First-principles data

Calculations on OsNi6Cu (space group No. 123) with MACE-MPA-0 (machine-learned potential) yield a bulk modulus of 210 GPa.
Calculations on Na2LaScTe4 (space group No. 10) (lattice fixed to that of Na2YScTe4) with DFT-PBEsol yield a bulk modulus of 40 GPa.
Calculations on K2HgSiSe4 (space group No. 121) (lattice fixed to that of K2HgGeSe4) with hybrid DFT (HSE06) yield a bulk modulus of 20 GPa.
With DFT (r2SCAN), we obtain for RaSrSTe (space group No. 160) a bulk modulus of 37 GPa.